Calculated properties

1. PbSnSSe (P2/m, No. 10), Bi-for-Pb substitution (next to 4 S and 2 Se), 1 in 8: r2SCAN computed energy gap between occupied and unoccupied states 0.000 eV
2. Pb6Se5Te (C2/m, No. 12), neutral Se vacancy (site 1 of 3), 36-atom cell: rVV10 computed energy gap between occupied and unoccupied states 0.000 eV